Calculated properties

Within r2SCAN+rVV10, matlockite-type BaHBr is found to have a density ρ of 4.85 g/cm3, an energy above the convex hull of competing phases of -50 meV per atom and an atomisation energy per atom of 3.71 eV/atom. Experimentally, BaHBr (P4/nmm) has a density of 4.69 g/cm³ (PbFCl type).

Within HSE06, AgRhS2 (space group #162) is found to have a theoretical band gap of 1.4 eV.